formula	space group	system	method	result
triclinic PtPd$_{3}$Ca$_{6}$O$_{12}$	P$\bar{1}$	(10$\bar{1}$) facet	DFT-r2SCAN	IP 3.76 eV
Sc2TiN2	P-3m1	-	r2SCAN+D4	magnetization M 0.00 μB per atom
Fe2GeS4	Pnma	-	time-dependent r2SCAN	main EELS peak energy (TDDFT) 20.3 eV
orthorhombic Cs$_{5}$SiBiAs$_{2}$	Pnma	(100) facet	DFT-r2SCAN	IP 1.75 eV
rhombohedral Sn$_{2}$CdMgO$_{6}$	R3	temperature: 300, bands: hse06, carriers: electrons, doping: 19	phonons at Γ and the response to a field (r2SCAN)	total (electronic + ionic) dielectric constant passed to AMSET 11.0; effective polar optical phonon energy 64 meV
Ag3TaS4	I-42m	-	r2SCAN+rVV10	V/N 23.1 Å^3/atom
RbCrTiV2O8	Cm	-	DFT-r2SCAN	maximum on-site magnetic moment 2.32 Bohr magnetons; saturation magnetization 0.00 T; E(lowest non-FM order) − E(FM) -1 meV per magnetic atom
hexagonal ZrSc$_{4}$P$_{5}$	P6$_{3}$/mmc	-	DFT-r2SCAN	heat of formation -1.66 eV per atom